Simulation summary

formula, space group, system, method, remark, surface energy γ [J/m2]
intermetallic Tl5Pb(130) surface, Cmmm, -, r2SCAN meta-GGA, -, 0.38
RhBiSb (rhodium bismuth antimonide), P2_1/c, (11-1) surface, RPBE, -, 0.66
Ag8NiSn3Te4S8(11-1) surface, Cm, -, r2SCAN+rVV10, -, 0.48
Ba3SnN (barium tin nitride), P4/mmm, (110) surface, r2SCAN meta-GGA, perhaps lowered by a distortion, 0.45
Sr3Zr4V(AsO4)8(110) surface, C2, -, r2SCAN meta-GGA, may be polar, 0.64
RbSrNb2O6 (rubidium strontium niobium oxide), P4/mmm, (102) surface, r2SCAN+rVV10, -, 1.39
intermetallic Ba2CuCd(0001) surface, P6_3/mmc, -, r2SCAN+rVV10, -, 0.26
diniobium carbide(212) surface, Pnma, -, r2SCAN+rVV10, -, 3.36
CaCu5-type ThNi5(0001) surface, -, -, r2SCAN meta-GGA, -, 2.16
LiNdO2, P21/c, (102) surface, r2SCAN meta-GGA, -, 0.98
CsCl-type TlI, Pm-3m, (310) surface, r2SCAN+rVV10, -, 0.30
Ca2HfO4 (calcium hafnium oxide), Pbca, (001) surface, r2SCAN meta-GGA, -, 1.00